DFT results

formula; space group; case; functional; density of states within about 0.4 eV of the Fermi level [states/eV per atom]; energy relative to the unstrained cell [meV/atom]; uniaxial stress, positive in tension [GPa]
monoclinic W6C5; C2/m; +1% uniaxial strain along [100]; PBE; 0.353; 1.705; 4.721